{"formula": "HfRu2B2", "sg": "I4/mmm", "case": "at 12 GPa", "xc": "r2SCAN-L", "V/N [Å³ per atom]": 11.6}
{"formula": "MgZnGeO₄", "sg": "#74", "xc": "MACE-MPA-0+D3(BJ) (machine-learned potential)", "V/N [Å³ per atom]": 10.5}